* K5AuO2Se in P4/mmm, #123: MACE-MPA-0 (machine-learned potential) Hill shear modulus 11.44 GPa, Hill Young's modulus E_H 29.43 GPa, second-order elastic constant C11 39.15 GPa, second-order elastic constant C12 7.58 GPa, second-order elastic constant C13 13.46 GPa, second-order elastic constant C33 67.97 GPa
* Cd6Mg2Se5Te3 in P3m1: PET-OMAD-S (machine-learned potential) Hill shear modulus 13.38 GPa, Hill Young's modulus E_H 36.45 GPa, second-order elastic constant C11 62.18 GPa, second-order elastic constant C12 37.13 GPa, second-order elastic constant C13 31.71 GPa, second-order elastic constant C33 72.25 GPa
* Al6MoO12 in R-3, #148: r2SCAN Hill shear modulus 123.1 GPa, Hill Young's modulus E_H 315.2 GPa, second-order elastic constant C11 403.5 GPa, second-order elastic constant C12 139.9 GPa, second-order elastic constant C13 174.8 GPa
* Zn4SSe2Te in Pmm2: PET-MAD-S 1.6 (machine-learned potential) Hill shear modulus 29.41 GPa, Hill Young's modulus E_H 75.67 GPa, VRH Poisson's ratio 0.286, longitudinal wave speed c_L in a polycrystal 4.358 km/s, isotropic aggregate V_S 2.384 km/s, Debye temperature (elastic) 277.4 K
* RbPtF6 in R-3m: SevenNet-l3i5 (machine-learned potential) Hill shear modulus 4.79 GPa, Hill Young's modulus E_H 12.87 GPa, second-order elastic constant C11 30.13 GPa, second-order elastic constant C12 15.07 GPa, second-order elastic constant C13 3.60 GPa, second-order elastic constant C33 22.38 GPa
* CS2 in P42/mnm: optB88-vdW Hill shear modulus 1.77 GPa, Hill Young's modulus E_H 4.90 GPa, second-order elastic constant C11 7.30 GPa, second-order elastic constant C12 6.94 GPa, second-order elastic constant C13 5.94 GPa
* TiRu2MoN4 in P-3m1, #164: SevenNet-0 (machine-learned potential) Hill shear modulus 44.58 GPa, Hill Young's modulus E_H 128.6 GPa, second-order elastic constant C11 429.1 GPa, second-order elastic constant C12 336.6 GPa, second-order elastic constant C13 322.8 GPa, second-order elastic constant C33 538.2 GPa
* In3Ga3S2Te4 in Cm, #8: MACE-MPA-0+D3(BJ) (machine-learned potential) Hill shear modulus 11.54 GPa, Hill Young's modulus E_H 29.43 GPa, VRH Poisson's ratio 0.275
* Y2Au2ZnHg2 in P-1, #2, P-1 ordered phase, 75% dissimilar pairs: r2SCAN Hill shear modulus 28.94 GPa, Hill Young's modulus E_H 78.21 GPa, highest Gamma-point phonon wavenumber of the calculated cell 183.5 cm⁻¹, VRH Poisson's ratio 0.351, longitudinal wave speed c_L in a polycrystal 3.326 km/s, isotropic aggregate V_S 1.593 km/s
* Hg6S3SeTe2 in Cm, #8: Stillinger-Weber (force field) Hill shear modulus 18.27 GPa, Hill Young's modulus E_H 49.29 GPa, VRH Poisson's ratio 0.349, longitudinal wave speed c_L in a polycrystal 3.135 km/s, isotropic aggregate V_S 1.510 km/s, Debye temperature (elastic) 166.0 K
* CsGaCdCl6 in P312, #149: r2SCAN Hill shear modulus 6.79 GPa, Hill Young's modulus E_H 18.23 GPa, second-order elastic constant C11 35.45 GPa, second-order elastic constant C12 18.92 GPa, second-order elastic constant C13 12.11 GPa
* Ta4Al23 in P6_3/mmc, #194: SevenNet-0 (machine-learned potential) Hill shear modulus 27.01 GPa, Hill Young's modulus E_H 74.05 GPa, second-order elastic constant C11 133.1 GPa, second-order elastic constant C12 79.60 GPa, second-order elastic constant C13 70.46 GPa, second-order elastic constant C33 151.6 GPa
* ZnAl4As4Se in R3m, #160: MACE-MPA-0 (machine-learned potential) Hill shear modulus 34.04 GPa, Hill Young's modulus E_H 89.13 GPa, second-order elastic constant C11 130.4 GPa, second-order elastic constant C12 56.06 GPa, second-order elastic constant C13 46.48 GPa, second-order elastic constant C33 141.9 GPa
* CoNiAl6 in P-6m2, #187: MACE-MPA-0 (machine-learned potential) Hill shear modulus 35.28 GPa, Hill Young's modulus E_H 96.91 GPa, second-order elastic constant C11 175.3 GPa, second-order elastic constant C12 150.5 GPa, second-order elastic constant C13 52.28 GPa, second-order elastic constant C33 288.5 GPa
* TiNbSb in P4/nmm: PET-OMat-S (machine-learned potential) Hill shear modulus 68.54 GPa, Hill Young's modulus E_H 175.2 GPa, energy relative to the I4mm phase 13.03 meV per atom, VRH Poisson's ratio 0.278, longitudinal wave speed c_L in a polycrystal 5.380 km/s, isotropic aggregate V_S 2.983 km/s
* Fe3Pb in P4mm, #99: MACE-MPA-0 (machine-learned potential) (remark: not the ground state; doubtful) Hill shear modulus 51.14 GPa, Hill Young's modulus E_H 136.5 GPa, highest Gamma-point phonon wavenumber of the calculated cell 177.5 cm⁻¹, VRH Poisson's ratio 0.335, longitudinal wave speed c_L in a polycrystal 4.421 km/s, isotropic aggregate V_S 2.205 km/s